DFT results

formula & space group & theory & result \\
\hline
ZrPtSi2 & Cmcm & MACE-MPA-0 (machine-learned potential) & G_Hill 46.74 GPa; Hill-averaged Young's modulus 127.5 GPa; Poisson's ratio (Voigt–Reuss–Hill average) 0.364; polycrystalline longitudinal sound velocity 5.048 km/s; transverse acoustic velocity vT in polycrystalline form 2.335 km/s; Debye temperature from elastic wave velocities 307.1 K \\
RhGaO4 & I41md & SevenNet-l3i5 (machine-learned potential) & G_Hill 64.93 GPa; Hill-averaged Young's modulus 175.2 GPa; stiffness matrix element C11 332.0 GPa; stiffness matrix element C12 61.09 GPa; stiffness matrix element C13 154.4 GPa; stiffness matrix element C33 379.1 GPa \\
Ti3NbSi2 & Fmm2 & PET-OMat-S (machine-learned potential) & G_Hill 93.49 GPa; Hill-averaged Young's modulus 232.8 GPa; ω_max(Γ) of the simulation cell 428.7 cm⁻¹; enthalpy of mixing ΔH_mix from the I4/mcm end members Ti2Si and Nb2Si -9.029 meV per atom; Poisson's ratio (Voigt–Reuss–Hill average) 0.245; polycrystalline longitudinal sound velocity 7.355 km/s \\
TiNb5Mo6 & Immm & PET-MAD-S 1.6 (machine-learned potential) & G_Hill 54.70 GPa; Hill-averaged Young's modulus 146.2 GPa; Poisson's ratio (Voigt–Reuss–Hill average) 0.337; polycrystalline longitudinal sound velocity 4.972 km/s; transverse acoustic velocity vT in polycrystalline form 2.467 km/s; Debye temperature from elastic wave velocities 322.1 K \\